Computed values

We ran DFT (r2SCAN) on an In atom (bonded to 6 O; 2.60 Å from the defect) at an O vacancy holding two H (charge +2; as one H on metal and a hydroxyl; the missing O was bonded to 2 Ga and 1 Zn; nearest metals Ga at 1.8 Å, Ga at 1.9 Å, Zn at 2.5 Å, Zn at 3.9 Å and Ga at 3.9 Å) in amorphous InGaZnO4 (remark: such values missed their lab check, which had only other elements; a learned potential made the glass) and found that its ¹¹⁵In nuclear quadrupole coupling constant (C_Q) is -178 MHz and its EFG asymmetry parameter η is 0.48.